First-principles data

Compound & Space group & Case & Method & (+/-) thermodynamic transition level above the valence band edge [eV] & (+/-) thermodynamic transition level below the conduction band edge [eV] \\
\hline
ordered Mg₀.₈Zn₀.₂Se & R3m & Hᵢ defect & DD-RSH-CAM & 2.36 & 1.65 \\